Calculated properties

At the CCSD(T)//ωB97X-D3(BJ) level, the gas-phase ion-pair formation e⁻ + Si(OH)(OMe)3 → Si(OMe)3⁺ + OH⁻ + e⁻ (remark: not checked against measurements) shows a thermochemical threshold energy at 0 K of 10.19 eV.

At the ωB97X-D3(BJ) level, the transition state of the gas-phase protolysis Pt(MeCp)(CH3)3 + HBr → Pt(MeCp)(CH3)2Br + CH4 (singlet path, step 1 of 2) shows a Pt-C distance (bond that the reaction breaks) of 2.25 Å, a Pt-C Mayer bond order (bond that the reaction breaks) of 0.59, a H-Br distance (bond that the reaction breaks) of 1.96 Å, a H-Br Mayer bond order (bond that the reaction breaks) of 0.41, a Pt-Br distance (bond that the reaction forms) of 3.49 Å and a Pt-Br Mayer bond order (bond that the reaction forms) of 0.12.

According to ωB97M-V/C-PCM//B3LYP-D4, Ge–Si bond oxidation by aqueous H2O2/NH3 in the Ge(OH)3-SiH3 cluster model of SiGe (3 further explicit waters, etchant at 1 mol/L, its parts already together, multistep oxidation) (remark: this method missed its lab check; the change with temperature is unreliable; ωB97M-V's barriers for Ge and SiGe are far above those from measured etch rates) has a log10 of the Eyring rate per bond in s⁻¹ (80 °C, 1 mol/L of preassociated etchant) of 3.1.

At the rev-vdW-DF2 level, the band of the C-C stretch of CH bonded to two C (mixed with the antisymmetric deformation of CH3 bonded to C; bend of CH bonded to two C; the lower in wavenumber of 2 such; one mode per cell) at the reacting site after the step O-H* + Hf(MeCp)2Me(OMe) → O-Hf(MeCp)2(OMe)* + CH4 on hydroxylated α-Al2O3(0001), with 15.3 bridging OH per nm² (1.4 nm² cell) (remark: not checked against measurements; the product may have lower forms) shows an infrared intensity (per cell, field normal to the surface) of 0.0 km/mol.

According to PBEsol on HSE06 geometries, a strontium atom occupying a hafnium lattice site complexed with a strontium atom occupying a hafnium lattice site (Sr(Hf)–Sr(Hf)) in orthorhombic HfO2 (space group No. 29) (charge 0, spin 1, about C1 symmetry, nucleus: Sr with 8 O at 2.32 to 3.02 Å, part of the defect, 2.32 Å from the atom with the most spin) (remark: the electron may be partly the host's own) has a quadrupole coupling eQVzz/h of ⁸⁷Sr of 48.6 MHz and a net spin on the atom (in its Voronoi cell) of 0.029 electrons.

According to r²SCAN, a potassium atom occupying a tin lattice site complexed with an oxygen vacancy (K(Sn)–V(O)) in romarchite (SnO) (charge +1, atom: Sn with 4 O at 2.14 to 2.50 Å, 4.4 Å from the defect) has a Bader charge of Sn (ground state) of 1.31 e and a change in the Bader charge of Sn (from the perfect crystal) of -0.01 e.

At the r²SCAN level, a Si vacancy near the SiO2/4H-SiC(1-100) interface (1.1 Å into the 4H-SiC from interface 2, at a site bonded to 3 C + 1 O) (remark: one site in one model; the defect moves or rebonds away from this site; the same calculation in HSE06 missed its lab check) shows an effective correlation energy U (charge +1) of 0.49 eV.

At the RPBE ΔSCF on r²SCAN+rVV10 geometries level, a Cl atom (bonded to W, and to Al of the surface; Cl-W 2.72 Å, Cl-surface Al 2.27 Å) of intact adsorbed WOCl4 on clean NiAl(110) (coverage 1.08 per nm²) (remark: not checked against measurements; partly dissociated, with a bond stretched by over 18%) shows a core-level Cl 2p3/2 binding-energy shift (relative to Cl bonded to W in gaseous WOCl4, after adding the adsorbate-free surface's work function) of -2.90 eV.

According to PBEsol on HSE06 geometries, a phosphorus atom occupying a carbon lattice site complexed with a titanium atom occupying a silicon lattice site (P(C)–Ti(Si)) in 4H-SiC (4H polytype, charge 0, spin 1/2, on the quasi-cubic site of C and the quasi-cubic site of Si, about Cs symmetry, nucleus: Ti with 4 C at 1.97 to 2.40 Å, 1 P at 2.36 Å and 1 Si at 2.63 Å, part of the defect and with the most spin) (remark: not checked against measurements; not fully relaxed) has a quadrupole coupling eQVzz/h of ⁴⁷Ti of -16.1 MHz.

According to ωB97M-V/SMD//B3LYP-D4, the aqueous reaction CH3C(O)OOH + SiF3(Si(GeH3)(SiH3)2) → CH3COOH + SiF3(OSi(GeH3)(SiH3)2) (undissociated molecules at 1 mol/L in pure water, no explicit solvent) (remark: checked against only a few measurements) has a Gibbs energy of reaction at 25 °C of -501.1 kJ/mol and an electronic energy of reaction of -507.0 kJ/mol.

At the r²SCAN+rVV10 level, SiH2(NHtBu)2 adsorbed on hydroxylated wurtzite ZnO(0001), with 5.6 bridging OH per nm² (coverage 0.69 per nm², intact) (remark: not checked against measurements; the slab has an unscreened polarization field; a bond of the surface opens) shows an adsorption energy (negative if bound) of -2.19 eV.

At the GGA-PBEsol level, (Sc, V):HfO2, antipolar orthorhombic Pbca, Sc/(all cations) = 3.12%, V/(all cations) = 3.12% (stress-free, one quasi-random Hf30ScVO64 cell) (remark: not checked against measurements) shows a shortest edge of the pseudocubic cell of 4.978 Å, a middle edge of the pseudocubic cell of 5.038 Å and a longest edge of the pseudocubic cell of 5.207 Å.